Crystal & Case & Method & Remark & Result \\
\hline
amorphous indium gallium zinc oxide with an atomic ratio of In:Ga:Zn = 4:2:3 & In atom (bonded to 5 O; 3.70 Å from the defect) at interstitial H (charge +1; as a hydroxyl; nearest metals Zn at 2.3 Å, Zn at 2.6 Å, Zn at 2.7 Å, In at 2.8 Å and In at 2.8 Å) & LAK on r²SCAN geometries & such values missed their lab check, which had only other elements; a learned potential made the glass & quadrupole coupling C_Q of ¹¹⁵In 126 MHz \\
amorphous-phase In2O3 & In atom (neighbours O at 2.05, 2.13, 2.19 and 2.20 Å; H at 1.88 Å; nearest metal In at 3.32 Å; 1.88 Å from the defect) at an O vacancy holding one H (charge +1; as H on metal; the missing O was bonded to 3 In; nearest metals In at 2.2 Å, In at 2.2 Å, In at 2.3 Å, In at 3.8 Å and In at 3.8 Å) & HSE06 on r²SCAN geometries & such values missed their lab check, which had only other elements; a learned potential made the glass & quadrupole coupling C_Q of ¹¹⁵In -201 MHz; field-gradient asymmetry η 0.22 \\
amorphous-phase InGaZnO4 & In atom (bonded to 6 O at 2.07 to 2.22 Å), defect-free, melt-quenched sample 6 & LAK on r²SCAN geometries & such values missed their lab check, which had only other elements; a learned potential made the glass & quadrupole coupling C_Q of ¹¹⁵In 166 MHz \\
amorphous In-Ga-Zn oxide (In:Ga:Zn = 10:1:1) & In atom (bonded to 5 O; 3.51 Å from the defect) (the higher in coupling of 2 such) at interstitial H (charge +1; as a hydroxyl; nearest metals In at 2.5 Å, In at 2.7 Å, Zn at 2.7 Å, In at 2.9 Å and In at 3.1 Å) & HSE06 on r²SCAN geometries & such values missed their lab check, which had only other elements; a learned potential made the glass & quadrupole coupling C_Q of ¹¹⁵In 189 MHz \\
amorphous indium gallium zinc oxide with an atomic ratio of In:Ga:Zn = 2:1:1 & In atom (bonded to 6 O; 3.97 Å from the defect) at interstitial H (charge -1; as H on metal; nearest metals Zn at 1.6 Å, In at 2.0 Å, In at 2.4 Å, Zn at 2.8 Å and Ga at 3.7 Å) & HSE06 on r²SCAN geometries & such values missed their lab check, which had only other elements; a learned potential made the glass; usually not the lowest form at this charge; includes a lasting rearrangement of the glass & quadrupole coupling C_Q of ¹¹⁵In -86 MHz \\
amorphous In-Ga-Zn oxide (In:Ga:Zn = 3:1:1) & In atom (bonded to 5 O and 1 H; to 6 O without the defect; 2.17 Å from the defect) at an O vacancy holding one H (charge +1; as H on metal; the missing O was bonded to 2 In, 1 Ga and 1 Zn; nearest metals Ga at 1.9 Å, In at 2.4 Å, In at 2.5 Å, Zn at 2.6 Å and In at 3.4 Å) & r2SCAN & such values missed their lab check, which had only other elements; a learned potential made the glass & quadrupole coupling C_Q of ¹¹⁵In 213 MHz; field-gradient asymmetry η 0.52 \\
amorphous In-Ga-Zn oxide (In:Ga:Zn = 5:1:3) & In atom (bonded to 5 O and 1 H; to 6 O without the defect; 2.02 Å from the defect) at an O vacancy holding one H (charge -1; as H on metal; the missing O was bonded to 3 In and 1 Zn; nearest metals In at 1.9 Å, Zn at 2.3 Å, In at 2.3 Å, In at 2.5 Å and In at 3.7 Å) & LAK on r²SCAN geometries & such values missed their lab check, which had only other elements; a learned potential made the glass; it may ionize in a larger cell; metals trap two of the electrons, and in HSE06 such forms are almost never as stable as charge +1 & quadrupole coupling C_Q of ¹¹⁵In 90 MHz \\
amorphous ternary oxide containing indium and gallium in a mole ratio of 3 to 1 & In atom (with a share of the trapped electrons; neighbours O at 2.12, 2.14, 2.16 and 2.27 Å; nearest metal In at 2.86 Å; 4.28 Å from the defect) at interstitial H (charge -1; as a hydroxyl; nearest metals Ga at 2.4 Å, Ga at 2.5 Å, In at 2.7 Å, Ga at 2.8 Å and In at 3.0 Å) & LAK on r²SCAN geometries & such values missed their lab check, which had only other elements; a learned potential made the glass; it may ionize in a larger cell; metals trap two of the electrons, and in HSE06 such forms are almost never as stable as charge +1; includes a lasting rearrangement of the glass & quadrupole coupling C_Q of ¹¹⁵In -58 MHz; field-gradient asymmetry η 0.84 \\
amorphous indium gallium zinc oxide with an atomic ratio of In:Ga:Zn = 1:1:2 & In atom (bonded to 5 O at 2.05 to 2.26 Å), defect-free, melt-quenched sample 6 & HSE06 on r²SCAN geometries & such values missed their lab check, which had only other elements; a learned potential made the glass & quadrupole coupling C_Q of ¹¹⁵In -202 MHz \\
amorphous indium gallium zinc oxide with an atomic ratio of In:Ga:Zn = 1:2:1 & In atom (bonded to 6 O at 2.11 to 2.41 Å), defect-free, melt-quenched sample 4 & LAK on r²SCAN geometries & such values missed their lab check, which had only other elements; a learned potential made the glass & quadrupole coupling C_Q of ¹¹⁵In 131 MHz \\
amorphous ternary oxide containing indium and zinc in a mole ratio of 2 to 1 & In atom (bonded to 4 O and 1 H; to 5 O without the defect; 1.86 Å from the defect) at an O vacancy holding two H (charge +2; as one H on metal and a hydroxyl; the missing O was bonded to 2 In and 2 Zn; nearest metals In at 2.0 Å, Zn at 2.1 Å, In at 2.7 Å, Zn at 3.3 Å and Zn at 3.4 Å) & r2SCAN & such values missed their lab check, which had only other elements; a learned potential made the glass & quadrupole coupling C_Q of ¹¹⁵In 254 MHz; field-gradient asymmetry η 0.48 \\
amorphous ternary oxide containing indium and zinc in a mole ratio of 1 to 1 & In atom (neighbours O at 2.06, 2.16, 2.27 and 2.36 Å; H at 1.83 and 2.04 Å; nearest metal Zn at 3.38 Å; 1.83 Å from the defect) at an O vacancy holding two H (charge 0; as two H on metals; the missing O was bonded to 4 In; nearest metals In at 2.1 Å, In at 2.1 Å, In at 2.3 Å, In at 2.5 Å and In at 3.5 Å) & r2SCAN & such values missed their lab check, which had only other elements; a learned potential made the glass; includes a lasting rearrangement of the glass & quadrupole coupling C_Q of ¹¹⁵In -293 MHz; field-gradient asymmetry η 0.58 \\
amorphous indium gallium zinc oxide with an atomic ratio of In:Ga:Zn = 4:1:1 & In atom (bonded to 5 O; to 6 O without the defect; 1.94 Å from the defect) at an O vacancy (charge 0; the missing O was bonded to 3 In and 1 Zn; nearest metals In at 1.9 Å, In at 2.0 Å, In at 2.4 Å, Zn at 2.7 Å and Ga at 3.6 Å) & r2SCAN & such values missed their lab check, which had only other elements; a learned potential made the glass; it may ionize in a larger cell & quadrupole coupling C_Q of ¹¹⁵In -153 MHz; field-gradient asymmetry η 0.68 \\
amorphous ternary oxide containing indium and gallium in a mole ratio of 2 to 1 & In atom (bonded to 6 O; 3.93 Å from the defect) at an O vacancy (charge +2; the missing O was bonded to 2 In and 2 Ga; nearest metals Ga at 2.2 Å, In at 2.6 Å, In at 2.7 Å, Ga at 2.7 Å and Ga at 3.4 Å) & LAK on r²SCAN geometries & such values missed their lab check, which had only other elements; a learned potential made the glass & quadrupole coupling C_Q of ¹¹⁵In 192 MHz \\
amorphous indium gallium zinc oxide with an atomic ratio of In:Ga:Zn = 3:1:2 & In atom (bonded to 6 O at 2.13 to 2.27 Å), defect-free, melt-quenched sample 2 & r2SCAN & such values missed their lab check, which had only other elements; a learned potential made the glass & quadrupole coupling C_Q of ¹¹⁵In -141 MHz; field-gradient asymmetry η 0.23 \\
amorphous ternary oxide containing indium and gallium in a mole ratio of 1 to 2 & In atom (bonded to 5 O; 3.86 Å from the defect) at an O vacancy holding two H (charge +2; as one H on metal and a hydroxyl; the missing O was bonded to 4 Ga; nearest metals Ga at 1.8 Å, Ga at 2.0 Å, Ga at 2.2 Å, Ga at 2.2 Å and Ga at 3.3 Å) & HSE06 on r²SCAN geometries & such values missed their lab check, which had only other elements; a learned potential made the glass & quadrupole coupling C_Q of ¹¹⁵In -244 MHz \\
amorphous indium gallium zinc oxide with an atomic ratio of In:Ga:Zn = 2:2:1 & In atom (bonded to 5 O at 2.05 to 2.25 Å), defect-free, melt-quenched sample 1 & LAK on r²SCAN geometries & such values missed their lab check, which had only other elements; a learned potential made the glass & quadrupole coupling C_Q of ¹¹⁵In -218 MHz \\